Simulation summary

Compound	Case	Theory	Remark	Bond length Ru-O [Å]	Shortest bond length Ru-Ru [Å]	Longest bond length Ru-Ru [Å]	Bond length Ru-Br (to the adsorbate) [Å]
Ru(0001) with one hcp-bound O atom per four top-layer Ru atoms (2×2 periodicity)	surface Ru atom (bonded to O and 9 Ru, and to Br of the adsorbate; 1.2 Å below the adsorbate-free surface's top heavy atom; one of 3 alike) beside intact adsorbed HfBr4, coverage 0.99 per nm²	r²SCAN+rVV10	partly dissociated, with a bond stretched by over 18%; a bond of the surface opens	2.00	2.58	2.82	2.84